Simulation summary

| formula | space group | case | functional | remark | pair binding energy (Zr(Hf)[0] + F(i)[−] ⇌ (Zr(Hf)-F(i))[−], positive means attraction) [eV] |
|---|---|---|---|---|---|
| monoclinic HfO2 | P21/c | Zr on Hf's site next to interstitial F | DFT (r2SCAN) | Zr_Hf–F_i can rearrange into a lower defect; F_i can rearrange into a lower defect | 0.08 |